Simulation summary

At the DD-RSH-CAM level, a La_In center in InP (remark: this charge state isn't settled) shows a shortest La–P separation, defect charge +1 of 2.77 Å, a Δr(La) from the lattice site, q = +1 of 0.78 Å, a shortest La–P separation, defect charge 0 of 2.75 Å and a Δr(La) from the lattice site, q = 0 of 0.35 Å.
According to r2SCAN+rVV10, the surface of amorphous Al₂O₃, initially clean, with HF adsorbed at an areal density of 7.2 nm⁻² (cell area 1.11 nm²) (remark: a rebuilt layer, which a real surface needn't reach; one patch of a glass that a learned potential made) has a vacuum-referenced VBM of the slab's upper half of -7.92 eV and a CBM of the slab's upper half vs. vacuum of -3.25 eV.
According to ωB97M-V//ωB97X-D3(BJ), the gas-phase electron-impact dissociative ionization e + AlFBr₂ → AlBr₂⁺ + F + 2e (remark: not checked against measurements) has a thermodynamic threshold energy at 0 K of 14.03 eV.
According to r2SCAN+rVV10, a single B adatom on monolayer MoS2 (remark: not checked against measurements; the adatom is metastable, as it's lower once it enters or rearranges the surface) has an adsorption energy relative to the free atom (negative = bound) of -2.795 eV.